| compound | space group | system | method | remark | electron effective mass [mₑ] |
|---|---|---|---|---|---|
| Sb₂Se₂Te | #166 | - | WC | - | 0.12 |
| ScAl₂In₃N₆ | #8 | - | DFT-PBEsol | - | 0.17 |
| SrCdSbF | P4/nmm | - | GLLB-SC | - | 0.21 |
| Pb₂TiSnO₆ | #225 | - | DFT-PBE | - | 0.30 |
| Ga4Al4N2As5P | Cm | - | DFT (LDA) | - | 0.08 |
| ZrGeSi₂N₄O₂ | #1 | - | DFT-PBEsol | - | 1.37 |
| BiSbTe3 | C2/m | sheet, 2 layers | GLLB-SC | - | 0.11 |
| ordered ZnGe₀.₅Si₀.₅N₂ | #7 | - | DFT-PBE | - | 0.24 |
| Ga₁₀AlInP₁₀As₂ | #1 | - | DFT-PBEsol | - | 0.23 |
| CdInAlO4 | R3m | - | PBE+D3 | - | 0.21 |
| BN | #187 | - | DFT (LDA) | - | 0.77 |
| ordered W₀.₅Mo₀.₅Se₂ | #51 | - | PBE+D3(BJ) | doubtful | 0.63 |
| Mg₃Hg₃SeS₅ | #8 | - | AM05 | - | 0.10 |
| Li₄ZrPbO₆ | #5 | - | DFT-PBE | - | 0.66 |
| Rb4F2BrCl | P4/m | - | revPBE+D3(BJ) | - | 0.44 |
| ordered Ga₀.₄Al₀.₆P₀.₂As₀.₈ | #119 | - | DFT-PBE | - | 0.16 |
| ScAlO₃ | #167 | - | revPBE | - | 2.07 |
| ordered InAl₀.₇₅Ga₀.₂₅O₃ | #146 | - | DFT-PBE | - | 0.24 |
| ordered RbCl₀.₅I₀.₅ | #123 | - | revPBE+D3(BJ) | - | 0.34 |
| ordered W₀.₅Mo₀.₅Se₁.₅Te₀.₅ | #31 | - | PBE+D3(BJ) | doubtful | 0.46 |
| ordered Ge₁.₅SnSi₀.₅N₄ | #6 | - | DFT-PBE | - | 0.21 |
| Sn3GeSi8 | C2 | - | DFT-r2SCAN | - | 0.28 |
| CaPbB₄C₄ | #97 | - | DFT-PBE | - | 0.29 |
| Ge4SSe3 | Pm | - | rev-vdW-DF2 | - | 0.27 |